Computed values

In2Al3P5 [Imm2], (100) biaxial strain, ε = -2% | HSE06@PBE | calculated smallest valence-to-conduction band gap at the same k-point 1.899 eV
In2GaAlP4 [R3m] | r2SCANh | calculated smallest valence-to-conduction band gap at the same k-point 1.868 eV
Ca3Zn6As3BiP2 [P31m], +1.6% strain applied along the [11-20] axis | HSEsol | calculated smallest valence-to-conduction band gap at the same k-point 0.907 eV
SnGeSi2O8 [Imm2], (010) biaxial strain, ε = -2% | DFT (PBEsol) | calculated smallest valence-to-conduction band gap at the same k-point 3.179 eV
NaGeNO [Pca21] | HSEsol | calculated smallest valence-to-conduction band gap at the same k-point 4.413 eV
GeSi6 [R3m], [11-20]–[1-100] shear strain: +4.5% | GFN1-xTB (tight binding) (remark: doubtful: the gap is so narrow that the bands may be crossed or inverted) | calculated smallest valence-to-conduction band gap at the same k-point 0.887 eV
GeBiSbTe4, sheet | HSE06@PBE | calculated smallest valence-to-conduction band gap at the same k-point 1.306 eV
elpasolite (dipotassium sodium hexafluoroaluminate) | PBE0@PBE | calculated smallest valence-to-conduction band gap at the same k-point 10.31 eV